Calculations on the SiH-elimination step cyclo[C(CH3)(SiH)CHCHCHCH]* → (MeCp)* + SiH* on an Si-terminated HfSi(210) slab (cell axes ordered b < c < a) with RPBE//rev-vdW-DF2 (remark: not checked against measurements) yield a reaction energy (each species adsorbed separately) of -0.45 eV. With transition-state theory on HSE06-D3(BJ)//r2SCAN+rVV10 with a CCSD(T) cluster correction, we obtain for the etch step (*O)2SiF2 + HF(g) + H2O(g) → (*O)SiF3 + *OH + H2O(g) (HF breaking the Si-O back bond, with H2O as the proton's relay; once the site has reacted with 2 HF) on bare α-quartz SiO2(0001), closed by siloxane bridges (1.44 nm² cell) (remark: r2SCAN+rVV10 missed its lab check on barriers) a log10 of the rate constant of crossing the barrier in s⁻¹ (from the adsorbed state, 25 °C) of 2.3, a log10 of the rate constant of crossing the barrier in s⁻¹ (from the adsorbed state, 250 °C) of 5.6 and a log10 of the rate constant of crossing the barrier in s⁻¹ (from the adsorbed state, 600 °C) of 7.2. With G₀W₀@r2SCAN + r2SCAN relaxation energies, we obtain for interstitial Si in Ga3AlP4 (P-43m) (an ordered alloy) (remark: a lower state may be missing; the guest may have taken a host atom's site; an unsure finite-size correction; not converged with the cell's size; not checked against measurements) a transition level above valence band (+4/+2) of 0.50 eV. Calculations on a surface Hf atom (bonded to 6 O, and to N of the adsorbate; 0.9 Å below the adsorbate-free surface's top heavy atom) beside the adsorbed product of the step O-H* + Ta(NtBu)(NEt2)3 → O-Ta(NtBu)(NEt2)2* + HNEt2 on hydroxylated m-HfO2(001) slab with 7.6 bridge-bonded OH per nm² of surface (coverage 0.95 per nm²) with r2SCAN ΔSCF on r2SCAN+rVV10 geometries (remark: its lab check passed, but had no case like this; its calibration, in a metal, may not carry over; the product may have lower forms; less sure for a transition metal in a compound) yield a core-level Hf 4f7/2 binding energy (from the vacuum level of the adsorbate-free surface, calibrated to one measured line) of 21.32 eV. Calculations on Sr-Ti co-doped wurtzite GaN with 25% Sr and 25% Ti on the cation sites (stress-free, one quasi-random Ga24Sr12Ti12N48 cell) with LDA (remark: not checked against measurements) yield a lattice constant a of 3.377 Å and a lattice constant c of 5.289 Å. With PBEsol on r2SCAN+rVV10 geometries, we obtain for an orthorhombic (Pca2_1) Hf0.5Zr0.5O2(001) ferroelectric capacitor with Rh(110) electrodes at zero bias (8 cation planes thick, ordered alloy, fcc Rh strained to fit the film, abrupt single-domain model, polarization counted from cubic fluorite, polarized from bottom to top, with one O moved from the film's outermost layer into the electrode at the bottom interface, one per 79 Å², neutral cell) (remark: the same calculation in r2SCAN+rVV10 missed its lab check; an electrode reconstructed; the defect may be spread over several sites) an energy to move that O into the electrode of 3.02 eV. Calculations on Ce_Zn-doped Zn2SnO4 (P4122) at 12.5% site fraction, 3.1×10²¹ Ce/cm³ (periodic array of neutral dopants, site beside 4 O, at the undoped r2SCAN lattice, no spin-orbit coupling) with LAK on r2SCAN geometries (remark: not checked against measurements; one dopant per cell can't show mixed charge states) yield a number of free electrons per dopant of 1. With one-shot HSE06 on r2SCAN+rVV10 orbitals and geometries, we obtain for a free-standing (101) slab of tetragonal (P42/nmc) ZrO2 with 6 cation layers (indexed on a 3.6 × 3.6 × 5.2 Å cell, bare, doped with 1 Ta for Zr and 1 N for O per 45 Å² cell, dopants in the middle layers) (remark: not checked against measurements) a solution energy (taking up monoclinic TaON and giving off monoclinic ZrO2) of 0.675 eV per Ta.